Computed values

At the DFT-r2SCAN level, As7 K2 Ni12 in P$\bar{6}$ shows an electron velocity at the Fermi level of 2.28 10⁵ m/s.

According to DFT-r2SCAN, As7 Dy2 Rh12 in P$\bar{3}$ has an electron velocity at the Fermi level of 2.13 10⁵ m/s.